Crystal  Case  Functional  Result
AlB2-type zirconium diboride  uniaxial [11-20] strain of +2.4%  r²SCAN  lowest Γ-point phonon frequency excluding acoustic modes (imaginary reported as negative) 437.7 cm⁻¹
In3GaTe4  sheet, biaxial in-plane strain ε = +3%  GGA-PBE  electron effective mass m* 0.14 m_0